[HSE12] Au5Zn2 in C2/c, No. 15, (001) face, t_film = 7.3 Å (remark: doubtful): D(E) averaged from about 0.2 eV below to about 0.2 eV above EF = 0.239 states/eV per atom
[GGA-PBEsol] SrPd2GaSi in P4/nmm, No. 129: D(E) averaged from about 0.2 eV below to about 0.2 eV above EF = 0.602 states/eV per atom
[rev-vdW-DF2] Zr3Ir2RhGa3 in P-62m, No. 189: D(E) averaged from about 0.2 eV below to about 0.2 eV above EF = 0.513 states/eV per atom
[r²SCAN] Rh3Sn4, (100) film, about 12 Å thick (remark: doubtful): D(E) averaged from about 0.2 eV below to about 0.2 eV above EF = 0.445 states/eV per atom
[GGA-PBEsol] WCo8 in I4/mmm, No. 139: D(E) averaged from about 0.2 eV below to about 0.2 eV above EF = 1.218 states/eV per atom, spin polarization P close to the Fermi level = -53.55 %, Hill-averaged shear modulus GH = 125.9 GPa, polycrystalline Young's modulus (Hill) = 324.6 GPa, C11 = 456.9 GPa, C12 = 100.1 GPa
[HSE06] YNiCu, thin film exposing the (110) face, approximately 9 Å thick, indexed in the ordered unit cell, with Zn on the outermost Cu sites: D(E) averaged from about 0.2 eV below to about 0.2 eV above EF = 0.439 states/eV per atom
[r2SCAN+SOC] TaPt2Si3 in Pmc21, (010) surface, 9.3 Å film: D(E) averaged from about 0.2 eV below to about 0.2 eV above EF = 0.358 states/eV per atom
[GAM] LaIrZn in P-6m2, (11-20) surface, 8.6 Å film: D(E) averaged from about 0.2 eV below to about 0.2 eV above EF = 0.551 states/eV per atom
[HSE06] Sc6RuGe2 in P-62m, (10-10) surface, 12.5 Å film: D(E) averaged from about 0.2 eV below to about 0.2 eV above EF = 0.642 states/eV per atom
[GGA-PBEsol] L12 TiCo3 in Pm-3m: D(E) averaged from about 0.2 eV below to about 0.2 eV above EF = 1.396 states/eV per atom, average band velocity magnitude at EF = 2.264 10⁵ m/s, spin polarization P close to the Fermi level = -34.69 %, maximum local spin moment = 0.892 Bohr magnetons
[HSEsol] V4Ni2P3, (010) film, about 10 Å thick ({10-10} on the underlying hexagonal axes): D(E) averaged from about 0.2 eV below to about 0.2 eV above EF = 0.475 states/eV per atom
[HSE06] Pd2Au2Bi in P4/mbm, (100) surface, 7.2 Å film: D(E) averaged from about 0.2 eV below to about 0.2 eV above EF = 0.316 states/eV per atom
[GGA-PBEsol] Mn3Fe2Co2 in R-3m, No. 166: D(E) averaged from about 0.2 eV below to about 0.2 eV above EF = 1.564 states/eV per atom, Hill-averaged shear modulus GH = 168.4 GPa, polycrystalline Young's modulus (Hill) = 427.3 GPa, C11 = 576.0 GPa, C12 = 198.7 GPa, C13 = 150.1 GPa
[r²SCAN] PuSb in Fm-3m, (001) surface, 12.3 Å film: D(E) averaged from about 0.2 eV below to about 0.2 eV above EF = 1.390 states/eV per atom, spin polarization P close to the Fermi level = 96.79 %, maximum local spin moment = 5.115 Bohr magnetons
[HSEsol] WPtAu in P4/nmm: D(E) averaged from about 0.2 eV below to about 0.2 eV above EF = 0.356 states/eV per atom
[HSE06] VPd2NiGe2 in P21/m, (100) surface, 6.2 Å film: D(E) averaged from about 0.2 eV below to about 0.2 eV above EF = 0.486 states/eV per atom